First-principles data

In2GaP2Sb (space group I-4m2), lead-for-indium substitution (Pb(In)), 1-in-10 replacement by r2SCAN meta-GGA -> substitution energy 1.46 eV
aluminum monoselenide (space group P6_3mc), freestanding sheet, 1-layer by HSE06@PBE -> electron affinity 3.56 eV